Calculated properties

Compound  Symmetry  System  Method  Remark  Result
InGaZnO₄ in a low-density amorphous state at 5.53 g/cm³  -  In atom (bonded to 6 O at 2.10 to 2.28 Å), non-defective cell, melt-quench realization 3  LAK on r²SCAN geometries  such values missed their lab check, which had only other elements; a learned potential made the glass  quadrupole coupling C_Q of ¹¹⁵In 72 MHz
4H-SiC  -  oxygen at an interstitial site, spin-polarized, total moment 1 μB at charge state -1 and 0 μB at charge state -2, not the lowest-energy structure but a metastable one at charge state -1  r²SCAN  one charge is never the lowest (negative U); such energies were too low in their lab check  vertical emission energy if radiative (electron capture at charge -1) 1.31 eV; vertical photoionization energy (hole release from charge -1) 1.30 eV
CoSi₂  Fm3̄m  cleavage along the (110) plane, cubic fluorite lattice, fracture between atomic layers initially separated by 1.88 Å, both terminating layers containing cobalt and silicon  r²SCAN  -  rigid separation energy (at a rigid opening of 1.05 Å) 2.589 J/m²; rigid separation energy (at a rigid opening of 1.4 Å) 3.165 J/m²; rigid separation energy (at a rigid opening of 1.9 Å) 3.579 J/m²; rigid separation energy (at a rigid opening of 2.6 Å) 3.809 J/m²; rigid separation energy (at a rigid opening of 3.6 Å) 3.914 J/m²; rigid separation energy (rigidly separated, far apart) 3.952 J/m²
ScRhSi₂  Pnma  after r2SCAN structural relaxation, unit cell with b < a < c  HSE  -  ballistic conductance per area (across the (111) plane) 0.233 ×10¹⁵ S/m²
(110) facet of RhAl, Al/Rh-terminated, with adsorbed CH₃  -  A = 1.01 nm²  rev-vdW-DF2  a forced packing, past saturation  work function (11.9 per nm²) 4.07 eV; mean Bader charge per adsorbate (11.9 per nm²) -0.33 e
a-InGaO (In:Ga = 1:2)  -  In atom (with a share of the trapped electrons; neighbours O at 2.07, 2.13, 2.18 and 2.37 Å; nearest metal In at 2.88 Å; 2.19 Å from the defect) at an O vacancy holding one H (charge -1; as H on metal; the missing O was bonded to 4 In; nearest metals In at 2.0 Å, In at 2.1 Å, In at 2.2 Å, In at 2.8 Å and Ga at 3.3 Å)  r²SCAN  not checked against measurements; a learned potential made the glass; metals trap two of the electrons, and in HSE06 such forms are almost never as stable as charge +1; without the cell's charged background, about 0.2 eV higher per unit of positive charge; with the core hole its sign may differ  initial-state In 1s binding-energy shift (relative to its element's mean in the defect-free film) 0.14 eV; initial-state In 1s binding-energy shift (relative to the same atom without the defect) -0.23 eV
amorphous SiO₂ with 4.1 OH per 100 Å² of surface  -  reaction O-H* + MoCp2H2 → O-MoH(C5H5)2* + H2 (MoCp2H2 = bis(cyclopentadienyl)dihydridomolybdenum), supercell area of 1.45 nm²  rev-vdW-DF2//r²SCAN+rVV10  not checked against measurements; one patch of a glass that a learned potential made; the reference surface relaxed to a lower form; the slab has a lower form; the surface rearranged as it relaxed  reaction energy (from the separated reactants to the adsorbed products) -0.92 eV; reaction energy (from the separated reactants to the separated products) -0.86 eV; desorption energy of the gaseous product 0.06 eV
initially pristine (101̄0) surface of β-Si₃N₄ in which 4.5 nitrogen atoms per nm² have each been exchanged for 3 F  -  reaction N(surface) + 3 HF(g) → 3 F(surface) + NH3(g), cell area 1.32 nm²  rev-vdW-DF2//r²SCAN+rVV10  not checked against measurements; a rebuilt layer, which a real surface needn't reach  mean reaction energy (from zero up to this coverage) -5.41 eV; mean reaction energy (from 3.0 per nm² up to this coverage) -4.21 eV
2H-MoSe2 (P63/mmc) with Nb on 12.5% of the Mo sites (2.0×10²¹ cm⁻³)  -  bulk layered crystal, periodic array of neutral dopants, at the undoped r2SCAN+rVV10 lattice, no spin-orbit coupling  TASK on r²SCAN+rVV10 geometries  not checked against measurements  magnetic moment per dopant 0.28 μB; magnetic moment on Nb 0.05 μB; magnetic moment on Nb's neighbors -0.01 μB
vacant O site with 2 N occupying 2 adjacent O sites, near the amorphous Al₂O₃/amorphous InGa₃Zn₂O₈ interface  -  depth in a-Al₂O₃ = 0.7 Å, relative to interface 1  TASK  one site in one model; shallow levels aren't counted; includes a wider rearrangement of the stack  stable charge with the Fermi level at the VBM of amorphous InGa3Zn2O8 4 e; stable charge with the Fermi level at the CBM of amorphous InGa3Zn2O8 0.00 e
substrate-free HfO₂ film 6 cation layers thick, cut parallel to the (100) plane of the antipolar Pbca crystal  -  indexed using lattice parameters 10.0, 5.2 and 5.0 Å, applied biaxial strain of -1.5%, nothing adsorbed  r²SCAN+rVV10  not checked against measurements  mean bond length of O bound to 2 cations (at the face with the lower vacuum level) 1.98 Å; mean Bader charge of O bound to 2 cations (at the face with the lower vacuum level) -1.24 e; mean bond length of O bound to 4 cations (at the face with the lower vacuum level) 2.19 Å; mean Bader charge of O bound to 4 cations (at the face with the lower vacuum level) -1.36 e
SiClF* → SiF* + Cl* on the Ni/Si-terminated NiSi(010) surface (lattice parameters b < a < c)  -  -  RPBE//rev-vdW-DF2  not checked against measurements  reaction energy (each species adsorbed separately) -0.35 eV
Ru(0001), with a quarter layer of O in hcp hollows (2×2)  -  surface Ru atom (bonded to H, O and 9 Ru; 1.1 Å below the adsorbate-free surface's top heavy atom) beside the adsorbed product of the step Ru(EtCp)2 → C14H17Ru* + H* (Ru(EtCp)2 dissociates at a C-H bond of an ethyl's CH3), coverage 0.99 per nm²  r²SCAN on r²SCAN+rVV10 geometries  the product may have lower forms  Bader charge of Ru (ground state) 0.29 e; Bader charge of Ru (with the core hole, counting its charge) -0.03 e
Al(C2H5)2I adsorbed on Al-terminated θ-CuAl2(001)  -  -  rev-vdW-DF2  this method missed its lab check  adsorption energy (negative if bound) -1.57 eV; formation energy (against Al(s), CH4(g), HI(g) and H2(g)) 0.26 eV
zinc-doped Hf₀.₅Zr₀.₅O₂, monoclinic P21/c polymorph, 3.12% cation-site substitution, 1.56% of O sites vacant as compensation  -  epitaxially strained to the (111) plane of the polar phase at 0% biaxial strain, in its own lowest-energy orientation, single Zr₁₆Hf₁₅ZnO₆₃ SQS  GGA-PBEsol  not checked against measurements; the monoclinic phase is strongly distorted  mean static permittivity (at fixed strain) 26.9; static permittivity normal to the film (at fixed strain, with its long axis at about 55° to the film's normal, its twofold axis at about 55° to the film's normal and the normal within its acute angle) 22.3; mean optical permittivity 5.09; lowest principal static permittivity (at fixed strain) 17.5; middle principal static permittivity (at fixed strain) 24.2; highest principal static permittivity (at fixed strain) 39.0
gaseous Hf(NMe2)2(OH)2⁺  -  doublet, cation of: bis(dimethylamido)dihydroxohafnium  ωB97X-D3(BJ)  -  highest Hirshfeld spin population on one dimethylamido ligand 0.83; Hirshfeld spin population on each hydroxo ligand 0.00
a-GaZnO (Ga:Zn = 1:5)  -  Zn atom (neighbours O at 1.83, 1.91 and 2.09 Å; nearest metal Ga at 2.79 Å; 1.91 Å from the defect) at an O vacancy (charge +1; the missing O was bonded to 1 Ga and 3 Zn; nearest metals Ga at 1.7 Å, Zn at 1.9 Å, Zn at 2.5 Å, Zn at 2.7 Å and Ga at 3.2 Å)  HSE06 on r²SCAN geometries  a learned potential made the glass; this form is never the stable one in HSE06  net s spin on the atom (in its PAW sphere) 0.009 electrons; net p spin on the atom (in its PAW sphere) 0.027 electrons; net d spin on the atom (in its PAW sphere) 0.019 electrons
wurtzite Al0.67Sc0.33N with B on 16.7% of the cation sites  -  (0001) film at 0% biaxial strain, one quasi-random Al24Sc16B8N48 cell, uniform polarization reversal through the layered hexagonal structure  LDA  not checked against measurements  switching barrier 200.3 meV per formula unit; energy of the reversed state relative to the start, with the dopants left in place 35.7 meV per formula unit
a free-standing (100) film of 5 cation layers cut from antipolar orthorhombic (Pbca) ZrO2  -  indexed on a 10.1 × 5.3 × 5.1 Å cell, bare  r²SCAN+rVV10  not checked against measurements; it may have no barrier to the lower form; only metastable  mean bond length of O bound to 2 cations (at the face with the higher vacuum level) 1.99 Å; mean Bader charge of O bound to 2 cations (at the face with the higher vacuum level) -1.23 e; mean bond length of O bound to 4 cations (at the face with the higher vacuum level) 2.23 Å; mean Bader charge of O bound to 4 cations (at the face with the higher vacuum level) -1.37 e
clean C54-TiSi₂(001)  -  tricarbonyl(trimethylenemethane)ruthenium adsorbed on a full inhibitor layer of butylphosphonic acid (bound by BuPO3H2 → PC4H10O3* + H*; 3.8 per nm²), less one molecule per cell,, supercell area of 1.57 nm²  transition-state theory on r²SCAN+rVV10  not checked against measurements; the slab has a lower form; with estimated vibrations  Arrhenius activation energy of molecular desorption (250 °C) 0.57 eV; log10 of the prefactor of molecular desorption in s⁻¹ (250 °C) 17.6; log10 of the rate constant of molecular desorption in s⁻¹ (150 °C) 10.7; log10 of the rate constant of molecular desorption in s⁻¹ (250 °C) 12.0; log10 of the rate constant of molecular desorption in s⁻¹ (350 °C) 12.9
CaF2  Fm-3m  interstitial W, with the pure elements as reservoirs  r²SCAN with HSE06 band edges  a lower state may be missing; an unsure finite-size correction; not checked against measurements  formation energy with Fermi level in mid gap 6.14 eV; most stable charge with Fermi level in mid gap 2 e
amorphous In-Ga-Zn-O (In:Ga:Zn = 10:1:1)  -  O atom (bonded to 4 In; 2.82 Å from the defect) at interstitial H (charge -1; as H on metal; nearest metals In at 1.9 Å, In at 2.3 Å, In at 2.9 Å, Ga at 3.1 Å and Ga at 3.4 Å)  HSE06 on r²SCAN geometries  such values missed their lab check; a learned potential made the glass; usually not the lowest form at this charge  quadrupole coupling C_Q of ¹⁷O 2.38 MHz
single In interstitial in amorphous SiOₓ, x = 1.5  -  Fermi level at the middle of the band gap  r²SCAN+rVV10 on r²SCAN geometries  not checked against measurements; the glass is a bond-switching model  most stable charge state 1 e
bare, unpassivated amorphous Al₂O₃  -  surface Al atom (bonded to 4 O, and to O of the adsorbate; 2.4 Å below the adsorbate-free surface's top heavy atom) beside intact adsorbed H2O, at a coverage of 0.90/nm²  PBEsol ΔSCF on r²SCAN+rVV10 geometries  one small patch, and a learned potential made the glass; its calibration, in a metal, may not carry over; at best metastable, as a reacted form is lower  core-level Al 2p3/2 binding energy (from the vacuum level of the adsorbate-free surface, calibrated to one measured line) 80.12 eV